First-principles data

| Formula | Space group | Case | Functional | Remark | Result |
|---|---|---|---|---|---|
| monoclinic ZrO₂ | P2₁/c | N substitutional on O (N(O)), at the O site with 3 Zr neighbors (average distance 2.09 Å), spin moment 1 μB in the 0 charge state and 0 μB in the -1 charge state, with the -1 charge state in a metastable structure | DD-r2SCAN | one charge is never the lowest (negative U); such values missed their lab check | vertical photoluminescence energy for electron capture at charge 0 2.31 eV; Franck-Condon photoionization energy for electron release from charge -1 4.69 eV |
| monoclinic HfO2 | P21/c | Nb on Hf's site next to Si on Hf's site, net spin 1 μB at charge -2 and 2 μB at charge -3 | DD-r2SCAN | may be a broken-symmetry spin state; the pair isn't bound at some charges; the host also self-traps holes; such values missed their lab check | classical (Franck-Condon) emission energy for radiative hole capture at charge -3 4.71 eV |